Calculations on Pb3CuGe5O14 (No. 15) with r2SCAN+U yield a formation energy of -1.70 eV per atom. With HSE06 hybrid DFT, we obtain for Bi2FeTiO6 (No. 6) a sizes of the largest moments within atomic spheres (Fe) of 3.27 μB.